First-principles data

Compound  Space group  System  Functional  Remark  Top optical phonon [cm⁻¹]
AgCu5  P4/mmm  under uniaxial strain of +0.75% in the [110] direction  DFT-HSE06  without LO-TO splitting  223